* hexagonal Zr (space group P63/mmc), Sc solute: optB86b-vdW on r2SCAN geometries (remark: the same calculation in r2SCAN missed its lab check on differences between solutes) equilibrium activation energy for diffusion by the vacancy mechanism, relative to its most stable site 2.80 eV
* cubic Ta (space group Im-3m), Rh solute: PBEsol on r2SCAN geometries (remark: the same calculation in r2SCAN missed its lab check on differences between solutes) equilibrium activation energy for diffusion by the vacancy mechanism, relative to its most stable site 4.71 eV
* cubic Mo (space group Im-3m), Sb solute: PBEsol on r2SCAN geometries (remark: the same calculation in r2SCAN missed its lab check on differences between solutes) equilibrium activation energy for diffusion by the vacancy mechanism, relative to its most stable site 4.09 eV
* cubic Rh (space group Fm-3m), Os solute: PBEsol on r2SCAN geometries (remark: the same calculation in r2SCAN missed its lab check on differences between solutes) equilibrium activation energy for diffusion by the vacancy mechanism, relative to its most stable site 4.92 eV